Calculated properties

Q: What does r2SCAN give for Ba2BiScO6 (Fm-3m)?
A: The magnetic moment per atom is 0.00 μB per atom.

Q: What does r2SCAN give for the (11-23) surface of Sr2Hf7O16 (R-3)?
A: The ionisation energy is 6.57 eV.